Calculated properties

1. Ga2Al2Te3Se3 (Cm): rVV10 lowest zone-center optical phonon frequency (negative if imaginary) 34.44 cm^-1
2. MoGeO2 (R-3m): SevenNet-0 (machine-learned potential) (remark: doubtful: it relaxed to a cell whose proportions differ from the given one's by over 8%) lowest zone-center optical phonon frequency (negative if imaginary) 64.39 cm^-1
3. Zr6ScGa2O3 (C2/m): MACE-MPA-0 (machine-learned potential) lowest zone-center optical phonon frequency (negative if imaginary) 76.72 cm^-1
4. Ca-Pt-In compound Ca2PtIn (P4/mmm): DFT-PBEsol lowest zone-center optical phonon frequency (negative if imaginary) 68.13 cm^-1
5. BaTi2Ir2 (I4/mmm): DFT-r2SCAN lowest zone-center optical phonon frequency (negative if imaginary) 91.16 cm^-1
6. Ti2SiSn (I-4m2): PET-OMat-S (machine-learned potential) lowest zone-center optical phonon frequency (negative if imaginary) 111.3 cm^-1
7. zinc germanate (Zn2GeO4) (I-42d), under 9 GPa: r2SCAN+D3(BJ)-ATM lowest zone-center optical phonon frequency (negative if imaginary) 71.60 cm^-1, average electronic part of the relative permittivity 3.609, directionally averaged long-wavelength refractive index 1.900, Δn (n_e − n_o) -0.020 [observed: Zn2GeO4 (hexagonal, R-3) at ambient pressure: refractive index = 1.769 (at 589 nm, in the basal plane)]
8. Ni-In compound NiIn2 (I4/mcm): DFT-PBEsol lowest zone-center optical phonon frequency (negative if imaginary) 88.53 cm^-1
9. cadmium thioaluminate (CdAl2S4) (R-3m), at the lattice parameters of MgAl2S4: HSE06+D3(BJ) lowest zone-center optical phonon frequency (negative if imaginary) 48.55 cm^-1
10. TiTeSe2S2 (P-1), +2.4% equibiaxial strain in (100): rVV10 lowest zone-center optical phonon frequency (negative if imaginary) -104.0 cm^-1
11. hafnium zirconium titanium sulfide (HfZrTiS6) (P3m1), +1.5% [11-20] uniaxial strain: rVV10 (remark: doubtful: the cells may differ in a second way, such as a distortion that only some of them made, so their differences needn't come from the stated change) lowest zone-center optical phonon frequency (negative if imaginary) -42.19 cm^-1
12. chalcopyrite AGSe, uniaxial strain ∥ [110]: +2.4%, transverse dimensions constant: DFT-PBEsol lowest zone-center optical phonon frequency (negative if imaginary) 28.09 cm^-1
13. scandium indium nitride (ScInN2) (R-3m), under 5 GPa: DFT-r2SCAN lowest zone-center optical phonon frequency (negative if imaginary) 148.2 cm^-1, Tr(κ_L)/3 at room temperature 18.29 W/m-K, κ_L perpendicular to c at room temperature 19.05 W/m-K, c-axis κ_lat at room temperature 16.76 W/m-K, Tr(κ_L)/3 at room temperature with zero isotopic mass variance 18.31 W/m-K
14. InGa2BSb3P (Cm), +2% biaxial (010) strain at constant perpendicular cell length: DFT-PBEsol lowest zone-center optical phonon frequency (negative if imaginary) 36.87 cm^-1
15. Ca2SnF8 (C2/m): DFT-r2SCAN lowest zone-center optical phonon frequency (negative if imaginary) 109.2 cm^-1, average electronic part of the relative permittivity 2.166, directionally averaged long-wavelength refractive index 1.472
16. Mo-Ag compound Mo3Ag (Immm): DFT-PBEsol lowest zone-center optical phonon frequency (negative if imaginary) 116.4 cm^-1, λ_e-ph 0.851, mean free path of electrons at room temperature 2.913 nm